First-principles data

Q: What does derived from HSE06, and from the study of doping limits (r2SCAN+rVV10, against HSE06's band edges) give for Ga$_2$GeSe [I$\bar{4}$2d, tetragonal]?
A: The span between the two doping limits is 0.94 eV.

Task: estimate the derived from HSE06, and from the study of doping limits (r2SCAN, against HSE06's band edges) result for SrPt$_4$As$_6$ [C2/c, monoclinic].
Answer: span between the two doping limits 2.32 eV

Task: estimate the derived from HSE06, and from the study of doping limits (r2SCAN, against HSE06's band edges) result for strontium gallium tantalate (Sr$_2$GaTaO$_6$) [I4/m, tetragonal].
Answer: span between the two doping limits 2.67 eV

Q: What does derived from HSE06, and from the study of doping limits (r2SCAN, against HSE06's band edges) give for kesterite Ag₂ZnGeS₄?
A: The span between the two doping limits is 1.39 eV.

Task: estimate the derived from HSE06, and from the study of doping limits (r2SCAN, against HSE06's band edges) result for Cd$_5$Te$_4$S [R3m, rhombohedral].
Answer: span between the two doping limits 1.93 eV

Task: estimate the derived from HSE06, and from the study of doping limits (r2SCAN+rVV10, against HSE06's band edges) result for Ag2HgSnTe2Se2 [C2].
Answer: span between the two doping limits 0.37 eV

Task: estimate the derived from HSE06, and from the study of doping limits (r2SCAN, against HSE06's band edges) result for Ca$_4$ZrN$_4$ [P$\bar{1}$, triclinic].
Answer: span between the two doping limits 1.77 eV

Q: What does derived from HSE06, and from the study of doping limits (r2SCAN+rVV10, against HSE06's band edges) give for K$_3$SbTe$_3$ [P2$_1$3, cubic]?
A: The span between the two doping limits is 1.98 eV.

Task: estimate the derived from HSE06, and from the study of doping limits (r2SCAN, against HSE06's band edges) result for chalcopyrite ZnGeAs2 [I-42d].
Answer: span between the two doping limits 1.36 eV

Task: estimate the derived from HSE06, and from the study of doping limits (r2SCAN, against HSE06's band edges) result for InAl$_2$N$_3$ [Cmc2$_1$, orthorhombic].
Answer: span between the two doping limits 3.80 eV

Task: estimate the derived from HSE06, and from the study of doping limits (r2SCAN+rVV10, against HSE06's band edges) result for Cd$_7$ZnTe$_8$ [F$\bar{4}$3m, cubic].
Answer: span between the two doping limits 2.02 eV

Task: estimate the derived from HSE06, and from the study of doping limits (r2SCAN, against HSE06's band edges) result for CaCu$_2$SnSe$_4$ [I$\bar{4}$, tetragonal].
Answer: span between the two doping limits -0.75 eV

Q: What does derived from HSE06, and from the study of doping limits (r2SCAN, against HSE06's band edges) give for In$_5$P$_3$Te$_3$ [Cm, monoclinic]?
A: The span between the two doping limits is 0.25 eV.

Q: What does derived from HSE06, and from the study of doping limits (r2SCAN, against HSE06's band edges) give for BaDyCuTe$_3$ [Cmcm, orthorhombic]?
A: The span between the two doping limits is 1.15 eV.

Q: What does derived from HSE06, and from the study of doping limits (r2SCAN+rVV10, against HSE06's band edges) give for CuAu-ordered Ga$_2$AsP [P$\bar{4}$m2, tetragonal]?
A: The span between the two doping limits is 2.73 eV.

Q: What does derived from HSE06, and from the study of doping limits (r2SCAN, against HSE06's band edges) give for CuAlTeSe [Cc, monoclinic]?
A: The span between the two doping limits is 1.10 eV.

Task: estimate the derived from HSE06+D3, and from the study of doping limits (r2SCAN+rVV10, against HSE06's band edges) result for MgIn$_2$Se$_2$S$_2$ [R$\bar{3}$m, rhombohedral].
Answer: span between the two doping limits 0.98 eV

Task: estimate the derived from HSE06, and from the study of doping limits (r2SCAN+rVV10, against HSE06's band edges) result for CuAlSeS [I212121].
Answer: span between the two doping limits 1.54 eV

Q: What does derived from HSE06, and from the study of doping limits (r2SCAN, against HSE06's band edges) give for SmAgO$_2$ [R$\bar{3}$m, rhombohedral]?
A: The span between the two doping limits is 1.89 eV.

Q: What does derived from HSE06, and from the study of doping limits (r2SCAN+rVV10, against HSE06's band edges) give for Cu$_2$InBSe$_4$ [I$\bar{4}$, tetragonal]?
A: The span between the two doping limits is 0.94 eV.

Task: estimate the derived from HSE06, and from the study of doping limits (r2SCAN+rVV10, against HSE06's band edges) result for InAl3Sb4 [P-43m].
Answer: span between the two doping limits 2.05 eV

Task: estimate the derived from HSE06, and from the study of doping limits (r2SCAN+rVV10, against HSE06's band edges) result for MgHg$_4$Te$_5$ [I$\bar{4}$, tetragonal].
Answer: span between the two doping limits 0.99 eV

Task: estimate the derived from HSE06, and from the study of doping limits (r2SCAN, against HSE06's band edges) result for In$_4$AsP$_3$ [Amm2, orthorhombic].
Answer: span between the two doping limits 2.50 eV

Q: What does derived from HSE06, and from the study of doping limits (r2SCAN+rVV10, against HSE06's band edges) give for Cu$_2$CdSiSe$_2$S$_2$ [C2, monoclinic]?
A: The span between the two doping limits is 0.83 eV.